compound & symmetry & system & theory & remark & substitution energy E_sub [eV] \\
\hline
BaYCuTe3 & Cmcm, orthorhombic & Sb at the Te position (Sb_Te) (6-fold site), sublattice concentration 1/18 & HSE06 hybrid DFT & doubtful: it includes the strain energy of another functional's geometry & 2.31 \\